When the reaction Ru(EtCp)2 → C14H17Ru* + H* (by C-H scission; Ru(EtCp)2 = bis(ethylcyclopentadienyl)ruthenium) at a full inhibitor layer of pyrrole (bound by pyrrole → C4H4N* + ½ H2; 4.0 per nm²), less one molecule per cell, on bare copper(111) (simulation cell cross-section 1.48 nm²) is calculated with r2SCAN+rVV10, the QTAIM charge of the reacting Cu atom at the transition state is 0.19 e, the QTAIM charge of the reacting C atom at the transition state is -0.32 e and the QTAIM charge of the reacting H atom at the transition state is -0.08 e.